DFT (r2SCAN) gives Ba1 O6 Sr1 Ti1 Zr1 [F-43m, no. 216] a bulk elastic modulus of 175 GPa.